HSE06 gives InAl3Sb2As2 (R3m, #160) (under biaxial strain of -1.5% in the (0001) plane) a calculated band gap of 0.37 eV.
DSH predicts that C6H5BrN2 (P-1, #2) (external pressure of 4 GPa) has a calculated band gap of 3.92 eV.
LDA (VWN) gives Nb3TaRu4 (P4/mmm) a calculated band gap of 0.00 eV.
PBEsol+SOC predicts that Hf2TaS5Te (P3m1) has a calculated band gap of 0.00 eV.
RS-DDH predicts that Rb4AuI2Cl (P-1, #2) has a calculated band gap of 4.87 eV.
vdW-DF-cx predicts that BaSrBiSbO6 (F-43m, #216) has a calculated band gap of 1.42 eV.
SCAN predicts that K2CrCl2Br2 (I4/mmm, #139) has a calculated band gap of 0.00 eV.
HSE06 gives Ga2B3NP4 (R3m, #160) a calculated band gap of 0.00 eV.
HSE06 predicts that Cu2ZnSnS2Se2 (P1, #1) has a calculated band gap of 0.94 eV.
HSE06 gives Pt4CuAl3 (Pmmm, #47) (external pressure of 1.5 GPa) a calculated band gap of 0.00 eV.
r2SCAN predicts that Hf5ZrC4N2 (C2/m) has a calculated band gap of 0.00 eV.
GFN1-xTB (tight binding) predicts that W3TiSe8 (P-6m2, #187) has a calculated band gap of 0.00 eV.
mBEEF gives R-phase NiTi (P-3, #147) (under biaxial strain of +2% in the (0001) plane) a calculated band gap of 0.00 eV. In experiments on unstrained NiTi (austenite, Pm-3m), the band gap is 0 eV (metallic, no gap).
SCAN gives KGaBr6 (P1, #1) a calculated band gap of 2.50 eV.
PBEsol predicts that B6AlPSb6 (Imm2, #44) has a calculated band gap of 0.54 eV.
PBEsol gives Mn2Ir2Co2GaSi (P-4m2, #115) ((001) in-plane biaxial strain of +1.5%, no out-of-plane cell relaxation) a calculated band gap of 0.00 eV.
PBEsol predicts that Ag2InSbSe4 (Aem2, #39) has a calculated band gap of 0.89 eV.
AM05 gives Ti2BN (Cmcm, #63) (+1.5% [010] uniaxial strain) a calculated band gap of 0.00 eV.
LDA gives V2O5 (Pbam, #55) a calculated band gap of 1.23 eV. In the lab, V2O5 (Pmmn) shows a band gap of 2.1 eV.
MS0 gives Fe7Ge (I4/mmm) a calculated band gap of 0.00 eV.
HSEsol gives MnGaSi (Pnma) a calculated band gap of 1.77 eV.
HSEsol+SOC predicts that ZrAu4 (I4/m) (+1% biaxial strain in the (001) plane) has a calculated band gap of 0.00 eV.
HSE06 gives Zr2AuAl (I4/mmm, #139) a calculated band gap of 0.00 eV.
HSE06 predicts that HfRhPtZn (I-4m2, #119) has a calculated band gap of 0.00 eV.